Calculated properties

K2U3O8(IO3)4 (P-1), (001) surface, ending in OI (out of O3I) over 2 O (out of O3I) and I, from the bulk band edges by HSE → valence band maximum below the vacuum level 6.57 eV
triclinic CaSi2O5, H in an interstitial position (H_i) by HSE → transition level ε(−/+) measured from the VBM 4.51 eV, transition level ε(−/+) measured down from the CBM 2.43 eV